According to DFT (r2SCAN), Au3SnBi3(0001) (space group R-3, No. 148) (11.3 Å film) (remark: doubtful) has a density of states within about 0.2 eV of the Fermi energy of 0.476 states/eV per atom. At the DFT-PBEsol level, a neutral vacancy on the Ti sublattice in Hf2NbTi2C5 (space group R-3m, No. 166) (40-atom cell, from the pure elements) shows an E_f of 8.44 eV. At the MACE-MPA-0 (machine-learned potential) level, Pb5Sn2Se7(010) (space group C2/m, No. 12) (13.4 Å film) shows a surface energy of 0.17 J/m². According to PET-OMat-S (machine-learned potential), a neutral native P interstitial in Ga5AlP2As4 (space group P3m1, No. 156) (36-atom cell, from the pure elements) has an E_f of 2.64 eV. According to vdW-DF-cx, an Au dopant on an Ag site in TiMo5IrAg (space group Pmm2, No. 25) (1 in 4) has a density of states within about 0.4 eV of the Fermi energy of 0.995 states/eV per atom. At the PBEsol+DMFT level, a Co dopant on a Ti site in L12 TiPd3 (space group Pm-3m, No. 221) (1 in 8) shows a largest persistent d-electron local moment in the paramagnet of 1.938 Bohr magnetons and a highest instantaneous on-site magnetic moment of the d electrons of 1.996 Bohr magnetons. At the GLLB-SC level, SnWMoS6 (space group Cm) shows a computed minimum direct band gap of 0.946 eV. At the r2SCAN+rVV10 level, Ti4Ni7AgAl4 (space group P-43m, No. 215) shows a cell volume per atom of 12.9 Å^3/atom. According to TASK, B8 aluminum arsenide has a density of states within about 0.4 eV of the Fermi energy of 0.098 states/eV per atom. At the DFT (r2SCAN) level, a neutral vacancy on the Se sublattice (next to 2 Mn) in CsGdMnSe3 (space group Cmcm, No. 63) (36-atom cell, from the pure elements) (remark: not the ground state; doubtful: it includes the strain energy of another functional's geometry) shows an E_f of 4.61 eV. At the DFT-PBEsol level, Y3AgCu2 (space group P4/mmm) shows a lowest zone-center optical phonon frequency (negative if imaginary) of 66.18 cm⁻¹. According to HISS+SOC, BaAlAsPO8 (space group P3m1, No. 156) has a density of states within about 0.4 eV of the Fermi energy of 0.431 states/eV per atom. According to DFT (r2SCAN), a neutral N-on-C antisite (next to 6 Mo) in CrMo3C2N2 (space group P3m1) (32-atom cell, from the pure elements) has an E_f of -0.82 eV. At the HSE12+SOC level, Ba2MgF6(10-10) (space group P-3m1, No. 164) (19.9 Å film) shows a computed E_g of 7.24 eV. According to HLE17, SrMgZn2F8(010) (space group Cmmm, No. 65) (10.6 Å film) has an ionization potential of 9.86 eV. At the SCAN level, HfTa3SiGe (space group C2, No. 5) shows a density of states within about 0.4 eV of the Fermi energy of 0.544 states/eV per atom.